DFT results

amorphous InGaZnO4, Zn atom (bonded to 4 O; 3.80 Å from the defect) at an O vacancy (charge +2; the missing O was bonded to 2 Ga and 1 Zn; nearest metals Ga at 2.3 Å, Zn at 2.4 Å, Ga at 2.4 Å, Ga at 3.1 Å and In at 3.5 Å); DFT (r2SCAN) (remark: not checked against measurements; a learned potential made the glass; without the cell's charged background, about 0.2 eV higher per unit of positive charge; with the core hole its sign may differ); ΔEB(Zn 1s, initial state) with respect to the pristine-film Zn average 0.23 eV; defect-induced initial-state shift in the Zn 1s binding energy of the same atom 0.05 eV